Calculations on IMgS2Sc (I-4m2) (fixed MgScSe2I cell) with GW (G0W0 from PBE) yield a calculated E_g (direct) of 3.420 eV. With DFT (LDA), we obtain for ordered PbS0.75Se0.25 (Imm2) (remark: doubtful) a reciprocal of the direction-averaged inverse hole effective mass of 0.181 m₀. With DFT-PBE, we obtain for a 2D sheet of NbS4Sn a near-Fermi-level density of states (DOS, window half-width ≈ 0.2 eV) of 0.435 states/eV per atom. Calculations on Cd3ZnTe4 (P-43m) with DFT-PBE (remark: doubtful) yield a low-frequency dielectric constant of 13.3.